DFT results

TiFeNaS<sub>3</sub> [P2<sub>1</sub>/m] by DFT-r2SCAN → field gradient Vzz (Ti) 0.97 ×10²¹ V/m², field gradient's asymmetry (Ti) 0.21, quadrupole coupling size (Ti) 5.80 MHz, highest NQR line (Ti) 1.24 MHz
RuAlBaO<sub>6</sub> [P312] by DFT-r2SCAN → field gradient Vzz (O) 8.79 ×10²¹ V/m², field gradient's asymmetry (O) 0.71, quadrupole coupling size (O) 5.44 MHz, highest NQR line (O) 1.51 MHz
CuMgO2 [I41/amd] by r2SCAN+U → field gradient Vzz (Cu) -12.1 ×10²¹ V/m², field gradient's asymmetry (Cu) 0.11, quadrupole coupling size (Cu) 64.3 MHz, highest NQR line (Cu) 32.2 MHz, field gradient Vzz (Mg) 0.61 ×10²¹ V/m², field gradient's asymmetry (Mg) 0.45
Mg<sub>2</sub>Cu<sub>3</sub>SbO<sub>6</sub> [R-3c] by DFT-r2SCAN → field gradient Vzz (Cu) -8.24 ×10²¹ V/m², field gradient's asymmetry (Cu) 0.09, quadrupole coupling size (Cu) 43.8 MHz, highest NQR line (Cu) 21.9 MHz, field gradient Vzz (Mg) 0.98 ×10²¹ V/m², field gradient's asymmetry (Mg) 0.00
BaP [C2/m] by r2SCAN+rVV10 → field gradient Vzz (Ba) 5.32 ×10²¹ V/m², field gradient's asymmetry (Ba) 0.47, quadrupole coupling size (Ba) 30.3 MHz, highest NQR line (Ba) 15.7 MHz, field gradient Vzz (P) 10.3 ×10²¹ V/m², field gradient's asymmetry (P) 0.04
AlZr<sub>2</sub>Sc<sub>3</sub> [Cmmm] by DFT-r2SCAN → field gradient Vzz (Zr) 2.27 ×10²¹ V/m², field gradient's asymmetry (Zr) 0.45, quadrupole coupling size (Zr) 9.67 MHz, highest NQR line (Zr) 2.80 MHz, field gradient Vzz (Al) -0.63 ×10²¹ V/m², field gradient's asymmetry (Al) 0.89
AlRuSc [Imma] by DFT-r2SCAN → field gradient Vzz (Sc) 0.57 ×10²¹ V/m², field gradient's asymmetry (Sc) 0.66, quadrupole coupling size (Sc) 3.04 MHz, highest NQR line (Sc) 0.621 MHz, field gradient Vzz (Ru) -13.8 ×10²¹ V/m², field gradient's asymmetry (Ru) 0.36
Bi<sub>2</sub>MoTi<sub>5</sub> [I4/mmm] by DFT-r2SCAN → field gradient Vzz (Mo) 12.4 ×10²¹ V/m², field gradient's asymmetry (Mo) 0.00, quadrupole coupling size (Mo) 6.61 MHz, highest NQR line (Mo) 1.98 MHz, field gradient Vzz (Bi) -1.22 ×10²¹ V/m², field gradient's asymmetry (Bi) 0.00
Mg2BiSe [R-3m] by DFT-r2SCAN → field gradient Vzz (Mg) -0.63 ×10²¹ V/m², field gradient's asymmetry (Mg) 0.00, quadrupole coupling size (Mg) 3.05 MHz, highest NQR line (Mg) 0.914 MHz, field gradient Vzz (Bi) -56.7 ×10²¹ V/m², field gradient's asymmetry (Bi) 0.00
Ni<sub>2</sub>CoLa [R3m] by DFT-r2SCAN → field gradient Vzz (La) -11.8 ×10²¹ V/m², field gradient's asymmetry (La) 0.00, quadrupole coupling size (La) 59.0 MHz, highest NQR line (La) 12.6 MHz, field gradient Vzz (Co) 8.32 ×10²¹ V/m², field gradient's asymmetry (Co) 0.00
YbNaP<sub>2</sub>S<sub>6</sub> [P-1] by r2SCAN+rVV10 → field gradient Vzz (Na) 0.96 ×10²¹ V/m², field gradient's asymmetry (Na) 0.27, quadrupole coupling size (Na) 2.43 MHz, highest NQR line (Na) 1.23 MHz
SnMgTl<sub>2</sub>Cl<sub>6</sub> [P2<sub>1</sub>/c] by r2SCAN+rVV10 → field gradient Vzz (Tl) -3.78 ×10²¹ V/m², field gradient's asymmetry (Tl) 0.55, field gradient Vzz (Mg) -0.093 ×10²¹ V/m², field gradient's asymmetry (Mg) 0.28, quadrupole coupling size (Mg) 0.448 MHz, highest NQR line (Mg) 0.133 MHz
PbFe(SeO4)2 [C2/m] by r2SCAN+U → field gradient Vzz (Pb) -16.9 ×10²¹ V/m², field gradient's asymmetry (Pb) 0.05, field gradient Vzz (Fe) 16.8 ×10²¹ V/m², field gradient's asymmetry (Fe) 0.67, field gradient Vzz (Se) -1.27 ×10²¹ V/m², field gradient's asymmetry (Se) 0.55
Cu<sub>2</sub>Y<sub>5</sub>Te [I4/mcm] by DFT-r2SCAN → field gradient Vzz (Cu) 3.17 ×10²¹ V/m², field gradient's asymmetry (Cu) 0.55, quadrupole coupling size (Cu) 16.8 MHz, highest NQR line (Cu) 8.84 MHz, field gradient Vzz (Te) -2.03 ×10²¹ V/m², field gradient's asymmetry (Te) 0.00
Rb<sub>2</sub>TeO<sub>4</sub> (rubidium tellurate) [C2/m] by DFT-r2SCAN → field gradient Vzz (Te) 1.48 ×10²¹ V/m², field gradient's asymmetry (Te) 0.11
LiSm2FeO6 [R-3] by r2SCAN+U → field gradient Vzz (O) 8.00 ×10²¹ V/m², field gradient's asymmetry (O) 0.28, quadrupole coupling size (O) 4.95 MHz, highest NQR line (O) 1.46 MHz
MnTi<sub>3</sub> [Cmcm] by DFT-r2SCAN → field gradient Vzz (Mn) -1.56 ×10²¹ V/m², field gradient's asymmetry (Mn) 0.93, quadrupole coupling size (Mn) 12.4 MHz, highest NQR line (Mn) 3.33 MHz
MnAg<sub>4</sub>Te<sub>4</sub> [I-42m] by r2SCAN+rVV10 → field gradient Vzz (Mn) -0.30 ×10²¹ V/m², field gradient's asymmetry (Mn) 0.24, quadrupole coupling size (Mn) 2.42 MHz, highest NQR line (Mn) 0.717 MHz, field gradient Vzz (Te) 9.59 ×10²¹ V/m², field gradient's asymmetry (Te) 0.03
BiCdBF<sub>10</sub> [P2<sub>1</sub>/c] by DFT-r2SCAN → field gradient Vzz (Bi) 15.0 ×10²¹ V/m², field gradient's asymmetry (Bi) 0.23, quadrupole coupling size (Bi) 153 MHz, highest NQR line (Bi) 25.4 MHz, field gradient Vzz (Cd) 3.04 ×10²¹ V/m², field gradient's asymmetry (Cd) 0.51
Rh<sub>2</sub>CsAs<sub>2</sub> [I4/mmm] by DFT-r2SCAN → field gradient Vzz (Cs) -9.92 ×10²¹ V/m², field gradient's asymmetry (Cs) 0.00, quadrupole coupling size (Cs) 0.823 MHz, highest NQR line (Cs) 0.176 MHz, field gradient Vzz (Rh) 1.64 ×10²¹ V/m², field gradient's asymmetry (Rh) 0.00
Mn3Co [Immm] by DFT-r2SCAN → field gradient Vzz (Co) 1.49 ×10²¹ V/m², field gradient's asymmetry (Co) 0.88, quadrupole coupling size (Co) 15.1 MHz, highest NQR line (Co) 2.98 MHz
Sn<sub>3</sub>GaPd<sub>4</sub>Ca<sub>2</sub> [P-4m2] by DFT-r2SCAN → field gradient Vzz (Ca) 0.77 ×10²¹ V/m², field gradient's asymmetry (Ca) 0.15, quadrupole coupling size (Ca) 0.756 MHz, highest NQR line (Ca) 0.162 MHz, field gradient Vzz (Ga) -2.69 ×10²¹ V/m², field gradient's asymmetry (Ga) 0.00
MnMo<sub>2</sub>Ti<sub>8</sub> [C2/m] by DFT-r2SCAN → field gradient Vzz (Mo) 2.37 ×10²¹ V/m², field gradient's asymmetry (Mo) 0.21, quadrupole coupling size (Mo) 1.26 MHz, highest NQR line (Mo) 0.376 MHz, field gradient Vzz (Mn) 0.46 ×10²¹ V/m², field gradient's asymmetry (Mn) 0.64
V12ZnAl3 [Pmmm] by DFT-r2SCAN → field gradient Vzz (Zn) -0.14 ×10²¹ V/m², field gradient's asymmetry (Zn) 0.03, quadrupole coupling size (Zn) 0.423 MHz, highest NQR line (Zn) 0.127 MHz
NbSeS [P63mc] by r2SCAN+rVV10 → field gradient Vzz (Nb) -7.44 ×10²¹ V/m², field gradient's asymmetry (Nb) 0.09, quadrupole coupling size (Nb) 57.5 MHz, highest NQR line (Nb) 9.59 MHz, field gradient Vzz (Se) -8.20 ×10²¹ V/m², field gradient's asymmetry (Se) 0.06
C<sub>7</sub>H<sub>7</sub>N<sub>3</sub>O<sub>2</sub>S [P-1] by r2SCAN+rVV10 → field gradient Vzz (S) 20.9 ×10²¹ V/m², field gradient's asymmetry (S) 0.51, quadrupole coupling size (S) 35.0 MHz, highest NQR line (S) 18.2 MHz
Mn<sub>2</sub>Ba<sub>2</sub>OSe<sub>2</sub>F<sub>2</sub> [I4/mmm] by DFT-r2SCAN → field gradient Vzz (Ba) 0.39 ×10²¹ V/m², field gradient's asymmetry (Ba) 0.00, quadrupole coupling size (Ba) 2.22 MHz, highest NQR line (Ba) 1.11 MHz, field gradient Vzz (Mn) -6.79 ×10²¹ V/m², field gradient's asymmetry (Mn) 0.12
Tl<sub>3</sub>TaSe<sub>4</sub> (thallium tantalum selenide) [I-43m] by r2SCAN+rVV10 → field gradient Vzz (Tl) -12.8 ×10²¹ V/m², field gradient's asymmetry (Tl) 0.00, field gradient Vzz (Ta) 0.00 ×10²¹ V/m², field gradient Vzz (Se) -5.44 ×10²¹ V/m², field gradient's asymmetry (Se) 0.00
Ce<sub>2</sub>SbON [I-4m2] by DFT-r2SCAN → field gradient Vzz (Sb) -9.75 ×10²¹ V/m², field gradient's asymmetry (Sb) 0.00, quadrupole coupling size (Sb) 128 MHz, highest NQR line (Sb) 38.4 MHz, field gradient Vzz (O) 0.29 ×10²¹ V/m², field gradient's asymmetry (O) 0.00
stannite InZn<sub>2</sub>CuS<sub>4</sub> by DFT-r2SCAN → field gradient Vzz (S) 4.55 ×10²¹ V/m², field gradient's asymmetry (S) 0.81, quadrupole coupling size (S) 7.63 MHz, highest NQR line (S) 4.21 MHz
SnSiS<sub>3</sub> [P2<sub>1</sub>/c] by r2SCAN+rVV10 → field gradient Vzz (Sn) -13.8 ×10²¹ V/m², field gradient's asymmetry (Sn) 0.06, field gradient Vzz (Si) 1.34 ×10²¹ V/m², field gradient's asymmetry (Si) 0.79
Cu<sub>4</sub>YSi<sub>3</sub> [P4/mmm] by DFT-r2SCAN → field gradient Vzz (Y) 1.86 ×10²¹ V/m², field gradient's asymmetry (Y) 0.00, field gradient Vzz (Cu) 1.59 ×10²¹ V/m², field gradient's asymmetry (Cu) 0.33, quadrupole coupling size (Cu) 8.46 MHz, highest NQR line (Cu) 4.31 MHz